First-principles data

* Ag$_{3}$Cu$_{2}$Al$_{3}$ in #160: r2SCAN a-axis lattice constant 2.834 Å, cell parameter along the c axis 52.92 Å, density 7.196 g/cm³, mean distance to the closest neighbouring atom 2.682 Å, minimum nearest-neighbour distance 2.532 Å